B8 BeTe was studied in r2SCAN, where its atomic volume equals 19.4 A^3/atom.
Within r2SCAN, Ge2SiC3 (space group Cmc21, #36) (remark: without LO-TO splitting) is found to have a highest-frequency Γ mode without LO–TO splitting of 819 cm⁻¹.
Within strained cells' levels (r²SCAN, without spin-orbit coupling), LaInI4 (space group C2/m, #12) is found to have a DP constant for holes of 3.1 eV.
Within r²SCAN+rVV10, Pb2CdO2I2 (space group C2/m, #12) is found to have a net magnetic moment μ of 0.00 Bohr magnetons per atom.